According to HSE06@PBE, Rb3NbO8 (space group I-42m, no. 121) has a calculated Eg (direct) of 5.244 eV.